First-principles data

transition state for gas-phase ligand exchange between WF6 and AlH3 to give WHF5 and AlH2F, 2-step reaction in the singlet state, step 1
functional: ωB97X-D3(BJ)
r(W–F) of the scissile bond: 1.94 Å
Mayer bond index of the W-F bond that the reaction cleaves: 0.71
r(Al–H) of the scissile bond: 1.60 Å
Mayer bond index of the Al-H bond that the reaction cleaves: 0.84
r_W–H (bond formed during the reaction): 2.90 Å
bond order (Mayer) of the W–H bond formed on going from reactants to products: 0.13

gaseous WF⁻, quintet, anion of: tungsten monofluoride
functional: ωB97X-D3(BJ)
tungsten–fluorine distance: 1.950 Å

gaseous WF2(OH)4
functional: PBE0-D3(BJ)
W-L bond length (L bound through F): 1.887 Å
shortest center-to-ligand W-O distance: 1.854 Å
max. W-O bond length (central atom to ligand): 1.906 Å
central W atomic charge from intrinsic atomic orbitals: 2.22 e
q_Bader(W), central atom: 3.36 e

the gas-phase protolysis WF6 + (CH3)2NNH2 → W(CH3N(CH3)NH)F5 + HF
functional: ωB97X-D3(BJ)
internuclear separation of the reacting W–F bond in the first reactant: 1.84 Å
W–F Mayer bond order in the first reactant (reacting bond): 1.09
q_Hirshfeld(W) in the first reactant: 0.99 e
second reactant's reacting H–N bond length: 1.01 Å
H–N Mayer bond order in the second reactant (reacting bond): 0.99

homogeneous gas reaction in which WF6 and SiCl4 swap ligands to yield WClF5 and SiCl3F
functional: ωB97X-D3(BJ)
internuclear separation of the reacting W–F bond in the first reactant: 1.84 Å
W–F Mayer bond order in the first reactant (reacting bond): 1.09
q_Hirshfeld(W) in the first reactant: 0.99 e
second reactant's reacting Si–Cl bond length: 2.02 Å
Si–Cl Mayer bond order in the second reactant (reacting bond): 1.25
Hirshfeld charge on Si in the second reactant: 0.34 e

gas-phase complex formed between WF6 and (CH3)2NNH2 before protolysis releases HF and leaves W(CH3N(CH3)NH)F5, S = 0
functional: ωB97X-D3(BJ)
r(W–F) of the scissile bond: 1.88 Å
Mayer bond index of the W-F bond that the reaction cleaves: 0.96
r(H–N) of the scissile bond: 1.02 Å
Mayer bond index of the H-N bond that the reaction cleaves: 0.97
r_W–N (bond formed during the reaction): 2.41 Å
bond order (Mayer) of the W–N bond formed on going from reactants to products: 0.51

gaseous WF3Cl2⁻, triplet, anion of: dichlorotrifluorotungsten
functional: ωB97X-D3(BJ)
centre-to-ligand W–F distance: 1.885 Å
centre-to-ligand W–Cl distance: 2.402 Å
∠Cl–W–Cl: 180 deg
chlorine–tungsten–fluorine angle: 90 deg
∠F–W–F: 120 deg

homogeneous gas reaction in which WF6 and AlCl3 swap ligands to yield WClF5 and AlCl2F
functional: ωB97X-D3(BJ)
internuclear separation of the reacting W–F bond in the first reactant: 1.84 Å
W–F Mayer bond order in the first reactant (reacting bond): 1.09
q_Hirshfeld(W) in the first reactant: 0.99 e
second reactant's reacting Al–Cl bond length: 2.07 Å
Al–Cl Mayer bond order in the second reactant (reacting bond): 1.27
Hirshfeld charge on Al in the second reactant: 0.54 e